DFT results

Compound & Symmetry & Case & Functional & Remark & Result \\
\hline
Sc-doped layered hexagonal AlN (25% of cation sites, layers held flat) & - & on a wurtzite-phase (0001) template at 0% epitaxial strain, single quasirandom Al$_{36}$Sc$_{12}$N$_{48}$ supercell & r2SCAN & the same calculation in HSE06 missed its lab check & calculated band gap (counting any defect levels) 2.0 eV \\
Si substituting for Ru at the coincidence interface of RuAl(110) with Ti-terminated TiN(111) & - & substituting on the most compressed Ru site, one solute atom per 1.64 nm², matched at 13:21 surface cells, rotated by 11.3°, TiN strained by 1.7% and -1.2% & r2SCAN & not checked against measurements; an idealized interface, with no sites tried inside the TiN & segregation energy from a substitutional site in bulk RuAl (negative if bound) 0.02 eV \\
aqueous-phase Si–Ge bond scission in the SiGe cluster model Si(GeH$_3$)(OH)$_2$-GeH$_3$ by HO$_2$⁻ without O–O cleavage in the anion & - & microsolvated by 3 extra waters, 1 mol/L etchant, associative route & r2SCAN-D4/SMD//B3LYP-D4 & this method missed its lab check; ωB97M-V's barriers for Ge and SiGe are far above those from measured etch rates & Gibbs energy barrier at 25 °C (largest rise from the reactants or any minimum reached first) 39.2 kJ/mol; log10 of the Eyring rate per bond in s⁻¹ (25 °C, 1 mol/L of etchant) 5.9 \\
cubic Al$_2$La & Fd$\bar{3}$m & oxygen in an interstitial position & r2SCAN & - & relaxation volume (192-site supercell) 9.2 Å³; distance from the defect atom to the nearest Al atom 1.82 Å; Bader charge of the O defect atom -1.72 e \\